With r²SCAN+rVV10, we obtain for the reaction Si-O + NH3 → Si-NH2 + H-O of one molecule with one Si-O bond in ZrSiO₄ (amorphous) (product, representative 1.68 Å bond, attacked Si with 4 O neighbours, leaving O with 2 Si + 1 Zr neighbours at 87° and 123° to the bond) (remark: a learned potential made the glass; other bonds change too) a distance from the attacked Si to the leaving O of 2.92 Å, a distance from the attacked Si to the molecule's N of 1.83 Å, a distance from the molecule's N to the transferred H of 2.93 Å and a distance from the leaving O to the transferred H of 1.01 Å.

Calculations on the reaction Si-O + H2 → Si-H + H-O of one molecule with one Si-O bond in Al₂SiO₅ (amorphous) (single reactive Si–O bond (1.57 Å, chosen for low TS energy), attacked Si coordinated to 4 O, leaving O coordinated to 1 Si and 1 Al, making 121° with the bond, in the post-reaction structure) with r²SCAN+rVV10 (remark: a learned potential made the glass; the attacked bond doesn't fully break) yield a distance from the attacked Si to the leaving O of 1.82 Å, a distance from the attacked Si to the molecule's attacking H of 1.55 Å, a distance from the molecule's attacking H to the transferred H of 2.46 Å and a distance from the leaving O to the transferred H of 0.98 Å.